According to r2SCAN, Ca3Pt3In (space group Cmcm) has an electrons per atom (filled shells, Pt 5d) of 9.3, a band centre from the Fermi level (filled shells, Pt 5d) of -3.21 eV, an electrons per atom (filled shells, In 5s) of 1.5, a band centre from the Fermi level (filled shells, In 5s) of -5.97 eV, an electrons per atom (filled shells, In 5p) of 2.5 and a band centre from the Fermi level (filled shells, In 5p) of -3.05 eV. At the r2SCAN shifted to the HSE06 gap level, MgCrN2 (space group P63/mmc) shows a refractive index at long wavelengths of 3.61, an electronic permittivity of 13.0, a refractive index at 589 nm of 4.45, a birefringence at long wavelengths of 1.130, a birefringence at 589 nm of 2.035 and an onset of direct absorption at 1 per μm of 1.71 eV. According to r2SCAN+rVV10, C16H20N8O8Zn (space group P-1) has a bulk modulus of 20 GPa. At the r2SCAN level, Pd2SnSe3 (space group P-3m1) shows a permittivity at 633 nm (ε1) of 0.01 and a permittivity at 633 nm (ε2) of 26. At the r2SCAN level, ScHfPTe (space group R3m) shows a band centre from the Fermi level (filled shells, Te 5s) of -12.55 eV, an electrons per atom (filled shells, Te 5p) of 4.5 and a band centre from the Fermi level (filled shells, Te 5p) of -4.17 eV. According to r2SCAN, Sr2IrIn8 (space group P4/mmm) has a states at the Fermi level per eV per atom of its element (Sr 4d) of 0.45, a states at the Fermi level per eV per atom of its element (Ir 5d) of 0.37, a states at the Fermi level per eV per atom of its element (In 5s) of 0.073 and a states at the Fermi level per eV per atom of its element (In 5p) of 0.30. At the r2SCAN level, Ag2Sc2ZrS6 (space group P-31m) shows a mean Bader basin volume (Ag) of 18.5 Å³, a mean Bader basin volume (Sc) of 9.8 Å³, a mean Bader basin volume (Zr) of 12.5 Å³ and a mean Bader basin volume (S) of 26.3 Å³. At the r2SCAN+rVV10 shifted to the HSE06 gap level, Cs2CdHfS4 (space group Fddd) shows an onset of direct absorption at 1 per μm of 4.55 eV, a computed onset above band gap of 0.56 eV, an onset of direct absorption at 10 per μm of 4.69 eV, a direct absorption at 589 nm of 0.00 per μm and an efficiency of an ideal solar cell 0.5 μm thick by direct absorption of 0.0 %. At the r2SCAN level, Ba2AlTaS6 (space group R-3m) shows an electron effective mass of 0.48 electron masses. According to HSE06, C12H13ClO (space group Cc) has a computed band gap of 3.80 eV. At the r2SCAN level, Na2Sn(PO4)2 (space group P-3) shows an electrons per atom (filled shells, Sn 5s) of 0.6, a band centre from the valence band top (filled shells, Sn 5s) of -7.98 eV, an electrons per atom (filled shells, Sn 5p) of 0.9, a band centre from the valence band top (filled shells, Sn 5p) of -5.57 eV, an electrons per atom (filled shells, P 3p) of 1.1 and a band centre from the valence band top (filled shells, P 3p) of -4.77 eV. According to r2SCAN+rVV10, LiMg2InTe4 (space group I-42m) has a hole mass (in the ab plane) of 0.86 m_e and a hole mass (along c) of 0.83 m_e.